{"formula": "orthorhombic HfZrCSi", "sg": "No. 31", "xc": "PBEsol", "density ρ [g/cc]": 8.290, "nearest-neighbor distance averaged over all atoms [Å]": 2.367, "lattice parameter a [Å]": 3.222, "length of lattice vector b [Å]": 7.107, "c-axis lattice parameter [Å]": 5.420, "avg. NN distance at the Zr site (6 neighbors) [Å]": 2.557}
{"formula": "monoclinic SnTaSbO₆", "sg": "No. 5", "xc": "r2SCAN", "density ρ [g/cc]": 7.415, "nearest-neighbor distance averaged over all atoms [Å]": 1.953, "lattice parameter a [Å]": 17.27, "length of lattice vector b [Å]": 4.846, "c-axis lattice parameter [Å]": 5.541, "interaxial angle β in the conventional cell [degrees]": 91.31}
{"formula": "MgZnSe2", "sg": "Pna21", "xc": "r2SCAN", "density ρ [g/cc]": 4.193, "nearest-neighbor distance averaged over all atoms [Å]": 2.485, "lattice parameter a [Å]": 7.110, "length of lattice vector b [Å]": 8.232, "c-axis lattice parameter [Å]": 6.702, "average distance from Se to its 4 nearest neighbors [Å]": 2.517}
{"formula": "trigonal TiIrAl₃", "sg": "No. 156", "xc": "r2SCAN", "density ρ [g/cc]": 6.323, "nearest-neighbor distance averaged over all atoms [Å]": 2.579, "lattice parameter a [Å]": 4.274, "c-axis lattice parameter [Å]": 5.330, "avg. NN distance at the Ir site (11 neighbors) [Å]": 2.689}
{"formula": "monoclinic InGaScAsS₃", "sg": "No. 8", "xc": "r2SCAN", "density ρ [g/cc]": 3.588, "nearest-neighbor distance averaged over all atoms [Å]": 2.353, "length of lattice vector b [Å]": 3.983, "c-axis lattice parameter [Å]": 6.793, "interaxial angle β in the conventional cell [degrees]": 99.78, "average distance from Ga to its 4 nearest neighbors [Å]": 2.369}
{"formula": "YPt2Ga3", "sg": "P6/mmm", "xc": "r2SCAN", "density ρ [g/cc]": 10.93, "nearest-neighbor distance averaged over all atoms [Å]": 2.695, "lattice parameter a [Å]": 5.342, "c-axis lattice parameter [Å]": 4.230, "avg. NN distance at the Pt site (6 neighbors) [Å]": 2.618}
{"formula": "hexagonal Nb₄MoC₂N₃", "sg": "No. 187", "xc": "r2SCAN", "density ρ [g/cc]": 8.148, "nearest-neighbor distance averaged over all atoms [Å]": 2.217, "lattice parameter a [Å]": 2.964, "c-axis lattice parameter [Å]": 14.30, "avg. NN distance at the Mo site (6 neighbors) [Å]": 2.195}
{"formula": "ZrAs", "sg": "P63mc", "xc": "PBEsol", "density ρ [g/cc]": 5.320, "nearest-neighbor distance averaged over all atoms [Å]": 2.603, "lattice parameter a [Å]": 3.920, "c-axis lattice parameter [Å]": 7.795, "closest interatomic contact involving zirconium [Å]": 2.603}
{"formula": "trigonal ordered Hf₀.₅Zr₀.₅S₂", "sg": "No. 164", "case": "2:2 superlattice", "xc": "r2SCAN+D3(BJ)", "density ρ [g/cc]": 4.909, "nearest-neighbor distance averaged over all atoms [Å]": 2.548, "lattice parameter a [Å]": 3.645, "c-axis lattice parameter [Å]": 23.40, "average distance from Hf to its 6 nearest neighbors [Å]": 2.540, "average distance from Zr to its 6 nearest neighbors [Å]": 2.557}
{"formula": "TiAg5", "sg": "P-62m", "xc": "r2SCAN", "density ρ [g/cc]": 9.550, "nearest-neighbor distance averaged over all atoms [Å]": 2.838, "lattice parameter a [Å]": 4.949, "c-axis lattice parameter [Å]": 4.814, "avg. NN distance at the Ti site (12 neighbors) [Å]": 2.881}
{"formula": "body-centered tetragonal In", "experimental value": "density = 7280 kg/m³ (face-centered tetragonal, 293 K), a = 3.251 Å (tetragonal, 298 K, body-centred cell)", "xc": "r2SCAN", "density ρ [g/cc]": 7.170, "nearest-neighbor distance averaged over all atoms [Å]": 3.263, "lattice parameter a [Å]": 3.876, "c-axis lattice parameter [Å]": 3.540, "avg. NN distance at the In site (10 neighbors) [Å]": 3.318}
{"formula": "PdZr2", "sg": "I4/mcm", "experimental value": "PdZr2 (amorphous): density = 7.84 g/cm³ (melt-spun metallic glass, nominal composition)", "xc": "r2SCAN", "density ρ [g/cc]": 7.934, "nearest-neighbor distance averaged over all atoms [Å]": 2.808, "lattice parameter a [Å]": 6.682, "c-axis lattice parameter [Å]": 5.417, "avg. NN distance at the Zr site (15 neighbors) [Å]": 3.256}